When VHf$_2$TaO$_8$ in P2/m, monoclinic is calculated with SevenNet-l3i5 (machine-learned potential) (remark: without LO-TO splitting), the highest zone-center phonon is 759 cm-1.
We ran LAK on ordered Ge$_{0.3}$Si$_{0.7}$ in Cm, monoclinic (uniaxial strain ε = +1.2% along [100]) and found that its computed smallest direct gap is 1.210 eV.
We ran DFT (r2SCAN) on ordered Ba$_{0.5}$Sr$_{0.5}$GeO$_3$ in P4/mmm, tetragonal (remark: doubtful: it includes the strain energy of another functional's geometry) and found that its formation energy is -2.40 eV/atom.
We ran PET-OMat-S (machine-learned potential) on PdAuBi$_8$ in C222, orthorhombic and found that its volume is 29.5 Å³/atom.
When ZrTiVN$_3$ in P3m1, trigonal (under biaxial strain of -3% in the (11$\bar{2}$0) plane, other dimensions fixed) is calculated with MACE-MPA-0 (machine-learned potential), the energy relative to the unstrained cell is 36.92 meV/atom and the mean in-plane stress, positive in tension is -21.61 GPa.
When ordered Mg$_{0.25}$Cd$_{0.5}$Zn$_{0.25}$S in I$\bar{4}$, tetragonal is calculated with DFT (PBE), the density is 3.878 g/cm³, the mean distance to the nearest neighbour is 2.430 Å, the lattice constant a is 5.754 Å, the lattice constant c is 11.45 Å and the mean distance from the S site to its 4 nearest neighbours is 2.490 Å.
When ordered Mg$_{0.5}$Zn$_{0.5}$Se in P3m1, trigonal is calculated with DFT (PBE), the static dielectric constant is 9.1.
When Cs2FI in P4/mbm is calculated with DFT (PBEsol) (remark: without LO-TO splitting), the highest zone-center phonon is 190 cm-1.
When MgGaAlO$_4$ in Imma, orthorhombic is calculated with DFT (LDA), the hole mass (harmonic mean over directions) is 1.614 m_e.
When ordered Cd$_{0.5}$Zn$_{0.5}$SnO$_3$ in R3, rhombohedral is calculated with GLLB-SC, the electron effective mass is 0.23 m_e.
Measurements on unstrained TiO2 (rutile, P42/mnm) find a density of 4.1 g/cm³ (powder). When titanium dioxide (TiO$_2$) in P6$_4$22, hexagonal (biaxial ε$_∥$ = -3%, (0001) plane) is calculated with DFT (PBEsol), the lattice constant a is 5.537 Å, the lattice constant c is 6.513 Å, the density is 2.300 g/cm³, the mean distance to the nearest neighbour is 1.801 Å, the shortest distance from O to its first shell of neighbours is 1.801 Å and the longest distance from O to its first shell of neighbours is 1.801 Å.
We ran DFT (LDA) on MoCu$_5$ in R$\bar{3}$c, rhombohedral (biaxial ε$_∥$ = +3%, (0001) plane) and found that its lattice constant a is 4.545 Å, its lattice constant c is 24.55 Å, its density is 9.383 g/cm³, its mean distance to the nearest neighbour is 2.529 Å, its shortest distance from Cu to its first shell of neighbours is 2.522 Å and its longest distance from Cu to its first shell of neighbours is 2.672 Å.
When bismuth tellurochloride (BiTeCl) in P6$_3$mc, hexagonal (uniaxial strain ε = -0.75% along [0001]) is calculated with MACE-MPA-0+D3(BJ) (machine-learned potential), the lowest optical phonon at the zone centre (negative if imaginary) is 24.79 cm⁻¹.
We ran HSE06@PBE on Ge$_2$SiN$_4$ in Cc, monoclinic (at 4 GPa) and found that its computed band gap is 4.32 eV.
We ran DFT (r2SCAN) on AgCu$_3$Se$_2$ in R$\bar{3}$m, rhombohedral and found that its lattice constant a is 4.093 Å, its lattice constant c is 20.95 Å, its density is 7.482 g/cm³ and its mean distance to the nearest neighbour is 2.548 Å.
When Ni4InGaAl2 in Pmmm is calculated with DFT (PBEsol), the density of states within about 0.2 eV of the Fermi level is 0.431 states/eV per atom.
We ran DFT (PBE) on TiWO$_5$ in Pmm2, orthorhombic (cell parameters taken from HfWO$_5$) and found that its mean distance to the nearest neighbour is 1.863 Å and its mean distance from the Ti site to its 5 nearest neighbours is 1.961 Å.
When AuInAs$_2$ in P4/mmm, tetragonal is calculated with SevenNet-l3i5 (machine-learned potential), the lowest optical phonon at the zone centre (negative if imaginary) is -81.71 cm⁻¹.
We ran DFT (r2SCAN) on Ba$_3$Co$_2$O$_5$ in Immm, orthorhombic and found that its largest spin moment on one atom is 2.490 μB.
When ordered Ta$_{0.25}$Nb$_{0.75}$N in Pmm2, orthorhombic is calculated with PET-OMat-S (machine-learned potential), the formation energy is -1.16 eV/atom.
We ran PBE+SOC on B1 indium phosphide and found that its density of states within about 0.4 eV of the Fermi level is 0.452 states/eV per atom.
When Au4NF in P-43m is calculated with DFT (PBEsol) (remark: doubtful), the volume is 18.2 Å³/atom.
Experimentally, unstrained Mo6CaS8 (rhombohedral, R-3) has a = 9.19, c = 11.29 Å (hexagonal axes). We ran DFT (PBEsol) on Chevrel phase Mo$_6$CaS$_8$ (uniaxial strain ε = +0.8% along [0001]) and found that its lattice constant a is 9.024 Å, its lattice constant c is 11.38 Å, its density is 5.414 g/cm³, its mean distance to the nearest neighbour is 2.425 Å, its shortest distance from Mo to its first shell of neighbours is 2.386 Å and its longest distance from Mo to its first shell of neighbours is 2.753 Å.
We ran PW91 on CrMn$_2$GaN in P4/mmm, tetragonal (ordered, space group P4/mmm, 33% unlike pairs) (remark: doubtful: it includes the strain energy of another functional's geometry) and found that its formation energy is -0.27 eV/atom.